Calculated properties

Sr2CdI6 (P-31m) (under 4.5 GPa) was studied in LDA (remark: without LO-TO splitting), where its highest optical phonon frequency at Γ equals 181 cm⁻¹.